DFT results

Crystal & System & Functional & Remark & Hirshfeld charge of the As atom (in the sixth atomic layer) [e] & Hirshfeld charge of the As atom (in the ninth atomic layer) [e] \\
\hline
clean Si(001)-2×1, strained by +1.5% in its plane & neutral As atom on Si's site, 2.44 nm² cell & r2SCAN+rVV10 & a carrier lies partly on the slab's underside; the reference's carrier lies at the surface, so it depends on that one's depth & 0.03 & 0.03 \\